DFT results

Si5C3 [Cm], shear strain of +1.5% between the [001] and [010] directions
functional: r2SCAN
density of states N(E) averaged over approximately E_F ± 0.2 eV: 0.100 states/eV per atom
elastic strain energy: 1.191 meV per atom
tangential stress: 2.047 GPa

Sn2VS6 [P-3m1], uniaxial strain ∥ [0001]: +3%, transverse dimensions constant
functional: r2SCAN+rVV10
density of states N(E) averaged over approximately E_F ± 0.2 eV: 0.285 states/eV per atom
near-E_F spin polarization: 95.61 %
maximum site-projected spin moment: 1.360 μ_B